DFT results

Calculations on the 14 Zn atoms in non-crystalline In–Ga–Zn oxide with [In]:[Ga]:[Zn] = 3:1:1 (defect-free, quenched sample 6) with r2SCAN with semicore states (remark: such values missed their lab check; a learned potential made the glass) yield an average absolute nuclear quadrupole coupling constant C_Q of ⁶⁷Zn across all sites of 21.6 MHz and a mean zinc-67 quadrupolar coupling magnitude C_Q for the 11 atoms with 4 oxygen nearest neighbours of 19.0 MHz.
With r2SCAN, we obtain for Ti-doped GaAs (F-43m, 6.9×10²⁰ cm⁻³, 3.12% of Ga sites substituted) (periodic array of neutral dopants, at the undoped r2SCAN lattice, site symmetry -42m, no spin-orbit coupling) (remark: not checked against measurements; another form is close in energy, and other methods may prefer it) a theoretical mean energy of the lowest spin-majority Ti d level within the gap, measured from the valence-band maximum of 0.52 eV, a theoretical bottom of the lowest majority-spin Ti d level in the gap (above the valence band edge) of 0.46 eV, a theoretical top of the lowest Ti d in-gap level, majority spin, above the VBM of 0.54 eV, an occupation of the lowest Ti d gap level in the majority-spin channel of 100 % and a share on Ti of the lowest majority-spin Ti d level in the gap of 80 %.